1. perovskite BaZrO3 with 1 Al for Zr and 1 interstitial H in 8 formula units, lowest arrangement found, stress-free, space group Pm, pseudocubic axes a ≤ b ≤ c: PBEsol on r2SCAN+rVV10 geometries (remark: not checked against measurements; its symmetry isn't settled) site-averaged aa component of the H Born effective charge tensor 0.75 e, mean H BEC along b 0.37 e, average Born effective charge of H along the c axis 0.81 e